{"formula": "free pair of neutral magnesium and niobium atoms", "case": "lowest electronic state found", "xc": "scalar-relativistic r²SCAN", "E(next) − E(lowest) for the electron configurations found at R = 0.9 Å [eV]": 0.69, "E(next) − E(lowest) for the electron configurations found at R = 1 Å [eV]": 0.81, "E(next) − E(lowest) for the electron configurations found at R = 1.1 Å [eV]": 0.39, "E(next) − E(lowest) for the electron configurations found at R = 1.2 Å [eV]": 0.37, "E(next) − E(lowest) for the electron configurations found at R = 1.3 Å [eV]": 0.41, "E(next) − E(lowest) for the electron configurations found at R = 1.4 Å [eV]": 0.09}
{"formula": "free pair of neutral sodium and phosphorus atoms", "case": "lowest electronic state found", "xc": "scalar-relativistic r²SCAN", "E(next) − E(lowest) for the electron configurations found at R = 0.8 Å [eV]": 0.63, "E(next) − E(lowest) for the electron configurations found at R = 0.9 Å [eV]": 0.68, "E(next) − E(lowest) for the electron configurations found at R = 1 Å [eV]": 0.81, "E(next) − E(lowest) for the electron configurations found at R = 1.1 Å [eV]": 0.93, "E(next) − E(lowest) for the electron configurations found at R = 1.2 Å [eV]": 0.96, "E(next) − E(lowest) for the electron configurations found at R = 1.3 Å [eV]": 0.86}